Calculated properties

DFT (PBEsol) gives a (10-11) slab of corundum-type vanadium trioxide (6.0 Å slab) an electronic density of states near the Fermi level (within about 0.2 eV) of 0.607 states/eV per atom, a spin polarisation of the electronic states near the Fermi level of 64.49 % and a maximum spin magnetic moment on a single atom of 1.638 μ_B.